* rhombohedral VCoSi [R-3m, #166]: SevenNet-l3i5 (machine-learned potential) incompressibility 189 GPa